* clean Si(001)-2×1, band of the bend of SiH bonded to three Si (2 modes per cell) at the reacting site after the step SiH3CH3(g) → SiH2CH3* + H* (at the two atoms of one dimer (bare Si and bare Si)), 2.4 nm² cell: DFT (PBEsol) (remark: not checked against measurements; the product may have lower forms; rough, from few k-points) integrated IR absorption intensity per cell, summed over both in-plane polarisations 510 km/mol
* amorphous SiO₂ surface with 4.1 OH groups per nm², band of the bend of CH bonded to two C (mixed with the C-C stretch of CH bonded to two C; the highest in wavenumber of 6 such; one mode per cell) at the reacting site after the step O-H* + SiPh(OMe)3 → O-SiPh(OMe)2* + MeOH, 1.5 nm² supercell: r2SCAN+rVV10 (remark: not checked against measurements; one small patch, and a learned potential made the glass; the product may have lower forms) I_IR per cell (E ⊥ surface) 0.1 km/mol
* β-Si₃N₄(0001) (NH₂: 6.0 nm⁻², NH: 6.0 nm⁻²), band of the N-H stretch of weakly hydrogen-bonded NH2 bonded to Si (one mode per cell) at the reacting site after the step N-HfCl3* + NH3 → N-HfCl2(NH2)* + HCl (earlier: HfCl4 binds at N-H and loses Cl as HCl), 1.5 nm² supercell: DFT (PBEsol) (remark: not checked against measurements; the product may have lower forms) I_IR per cell (E ⊥ surface) 20 km/mol